We ran binary-encounter-Bethe (BEB) theory on G0W0 levels//ωB97X-D3(BJ) on gaseous Ir(SiH3) (name: (silyl)iridium) (remark: not checked against measurements) and found that its electron-impact ionization rate coefficient (Maxwellian electrons, kT = 2 eV) is 7.9e-16 m³/s, its electron-impact ionization rate coefficient (Maxwellian electrons, kT = 3 eV) is 5.2e-15 m³/s, its electron-impact ionization rate coefficient (Maxwellian electrons, kT = 5 eV) is 2.7e-14 m³/s and its electron-impact ionization rate coefficient (Maxwellian electrons, kT = 10 eV) is 1.2e-13 m³/s.
We ran rev-vdW-DF2//r2SCAN+rVV10 on the reaction Al(THF)* + THF(g) → Al(THF)2* at a top Al atom (originally bonded to 6 F) on 6-fold site of α-AlF₃(011̄2) (1.92 nm² surface cell) (remark: not checked against measurements; a state may be metastable) and found that its reaction energy of the ligand's uptake is -0.24 eV.
We ran PBEsol on HSE06 geometries on a sulfur-vacancy complex in cubic diamond (C) (q = -1, S = 1/2, approximately D_3d symmetry) and found that its net spin on all the C atoms is 0.83 electrons and its net spin on all the S atoms is 0.17 electrons.
When the etch step (*N)3Si(NH2) + HF(g) + HF(g) → (*N)3SiF + HF(g) + NH3(g) (HF replacing NH2, with a second HF as the proton's relay) on amorphous Si3N4 with 4.3 NH2 and 4.3 NH per nm² (at the Si that starts bonded to N at 1.72, N at 1.75, N at 1.77 and N at 1.77 Å, whose 1.72 Å bond breaks, 1.16 nm² cell) is calculated with RPBE//r2SCAN+rVV10 (remark: r2SCAN+rVV10 missed its lab check on barriers; a higher saddle may lie on the way; a proton is already shared or passed in the adsorbed state; its edge-sharing tetrahedra may be unusually reactive; one patch of a glass that a learned potential made; one site of one small amorphous model; the saddle covers only a later part of the step; the surface is metastable, as it has a lower form), the activation barrier (from the adsorbed state) is 1.20 eV.
We ran RPBE//rev-vdW-DF2 on RuCl₂(CO)₃* + Al* → RuCl(CO)₃* + AlCl* on the Al/Ru-terminated RuAl(110) surface (remark: this method puts whole depositions too far uphill) and found that its reaction energy (each species adsorbed separately) is -1.23 eV.
We ran HSE06 (partly with r2SCAN force constants) + T-matrix on indium-site arsenic in bixbyite In₂O₃ (Ia3̄, cubic) (In(S₆) site, q = +2) (remark: not checked against measurements; the defect's scattering is probably a little low; a charged defect's resonance can depend on the cell's size) and found that its lowest resonant phonon-scattering frequency (sharp or broad, from the scattering phase shifts) is 3.9 THz.
We ran r2SCAN+rVV10 on rescaled rev-vdW-DF2 geometries on an O-atom adlayer on ZrSi₂(021) (Si-terminated) (axes c < a < b, 9.8 O atoms/nm²) (remark: the same calculation in rev-vdW-DF2 missed its lab check on pure metals) and found that its mean adsorption energy per O atom (O taken from gaseous H2O minus H2, negative if exothermic) is -1.42 eV.
When AlCl₃* dissociation to AlCl₂* and Cl* on the Al/Rh-terminated RhAl(110) surface at a preadsorbed PF₃ coverage of 3.0 nm⁻² (surface cell area 1.01 nm²) is calculated with rev-vdW-DF2 (remark: this method missed its lab check on clean surfaces' barriers; the layer rearranges into a higher form than its reference, and a lower one may exist; no saddle was found on the path), the energy of the proposed path's top above the adsorbed reactant is 0.22 eV, the energy of the proposed path's top relative to the gas-phase reactant is -1.66 eV and the energy of the proposed path's top less that on the clean surface, both relative to the gas is 0.30 eV.
When perovskite CaTiO₃ with 1 Sc substituting for Ti and 1 H interstitial per 8 formula units (minimum-energy configuration among those sampled, fully optimized, P1 symmetry, a ≤ b ≤ c in pseudocubic notation, monodomain, clamped-cell response at 0 K) is calculated with PBEsol (remark: the same calculation in r2SCAN+rVV10 missed its lab check; the cell is polar, so this may be a frozen ferroelectric's response; r2SCAN+rVV10 overestimates undoped CaTiO3's permittivity), the mean static permittivity is 116, the static permittivity along a is 95.9, the static permittivity along b is 200 and the static permittivity along c is 50.8.
When an extra Mn atom in amorphous HfSiO4 (charge +2, Fermi level at mid-gap, mean over cells' lowest sites) is calculated with DD-PBE0 on r2SCAN geometries (remark: not checked against measurements; a learned potential made the glass), the solution energy (against a free Mn atom) is -4.48 eV.
We ran DD-PBE0 on HSE06 geometries on titanium-site technetium in tetragonal SrTiO₃ (charge -1, spin 1, about C2h symmetry, nucleus: Tc with 6 O at 1.98 to 2.02 Å, part of the defect and with the most spin) (remark: not checked against measurements; some of the distortion may be the host's own) and found that its quadrupole coupling eQVzz/h of ⁹⁹Tc is -18.2 MHz.
We ran r2SCAN+rVV10 on rescaled r2SCAN geometries on the carbon interstitial in NiSi₂ (Fm3̄m, cubic) (CH₄ and H₂ partial pressures of 1 bar each, compound formation neglected) (remark: not checked against measurements) and found that its log10 of the solubility in C atoms per host atom (100 °C) is -52.5, its log10 of the solubility in C atoms per host atom (400 °C) is -26.4 and its log10 of the solubility in C atoms per host atom (800 °C) is -14.1.